Simulation summary

Task: estimate the RPBE//rev-vdW-DF2 result for the reaction Ru(CH3)Cp(CO)2* → Ru(CH3)(CO)2* + (Cp)* on Ru(0001) precovered with 10.1 O per nm² (lateral cell area: 1.59 nm²) (remark: DFT didn't follow the whole path).
Answer: transition-state level on the energy profile, with the gas-phase reactant as zero 2.86 eV

Task: estimate the rev-vdW-DF2 result for the reaction PtCl2(CO)2* → PtCl(CO)2* + Cl* on Si-terminated PtSi(011) (axes b < a < c) precovered with 3.8 CH3 per nm² (lateral cell area: 1.58 nm²) (remark: this method missed its lab check on clean surfaces' barriers; only an estimate, as no saddle converged; further bonds break past the saddle).
Answer: transition-state level on the energy profile, with the gas-phase reactant as zero -1.58 eV

Q: What does rev-vdW-DF2 give for the reaction Ir(CH2CHCH2)3* → Ir(CH2CHCH2)2(CH2CCH2)* + H* on Ir(111) precovered with 3.1 CH2CHCH2 per nm² (1.61 nm² cell) (remark: this method missed its lab check on clean surfaces' barriers; any barrier to entering the layer is left out)?
A: The transition-state level on the energy profile, with the gas-phase reactant as zero is -0.22 eV.

Q: What does rev-vdW-DF2 give for the dissociation of WOF4* into WF4* and O* on the Si-terminated (112) surface of tetragonal WSi2 precovered with 14.5 Si/nm² (lateral cell area: 1.24 nm²) (remark: this method missed its lab check on clean surfaces' barriers; the search may have missed a lower arrangement of the layer; only an estimate, as no saddle converged)?
A: The transition-state level on the energy profile, with the gas-phase reactant as zero is -0.23 eV.

Task: estimate the optB88-vdW//rev-vdW-DF2 result for the splitting of adsorbed SiH2I2 into adsorbed SiH2I and one I adatom on the Si-terminated (112) face of tetragonal MoSi2 precovered with iodine at an areal density of 5.6 atoms/nm² (lateral cell area: 1.24 nm²) (remark: the same calculation in rev-vdW-DF2 missed its lab check on clean surfaces' barriers; the barrier may be far too high, as the path may not begin at the reactant's lowest pose; the surface itself rearranges; the layer rearranges into a higher form than its reference, and a lower one may exist; the search may have missed a lower arrangement of the layer).
Answer: transition-state level on the energy profile, with the gas-phase reactant as zero 0.75 eV

Task: estimate the r2SCAN+rVV10//rev-vdW-DF2 result for HCHO* dissociation to CH2* and O* on Rh(111) with 1.9 preadsorbed methylcyclopentadienyl groups per nm² (lateral cell area: 1.57 nm²) (remark: the same calculation in rev-vdW-DF2 missed its lab check on clean surfaces' barriers; any barrier to entering the layer is left out; the slab's lower magnetic state isn't used).
Answer: transition-state level on the energy profile, with the gas-phase reactant as zero -0.22 eV

Q: What does RPBE//rev-vdW-DF2 give for the reaction Ti(N(CH3)2)2Cl2* → Ti(CH3NCH2)(N(CH3)2)Cl2* + H* on Al-terminated Al3Ti(110) precovered with 8.6 Cl per nm² (lateral cell area: 1.4 nm²) (remark: the surface itself rearranges; may include a further rebuilding of the surface; the layer is metastable)?
A: The transition-state level on the energy profile, with the gas-phase reactant as zero is 1.94 eV.

Task: estimate the RPBE//rev-vdW-DF2 result for the splitting of surface-bound SiCl4 into surface-bound SiCl3 and Cl on the Ni/Si-terminated (111) face of NiSi already carrying 2.6 PF3 adsorbates per square nanometer (lateral cell area: 1.16 nm²).
Answer: transition-state level on the energy profile, with the gas-phase reactant as zero 1.81 eV and change in apparent activation energy relative to the clean surface, both measured from the gas phase 0.76 eV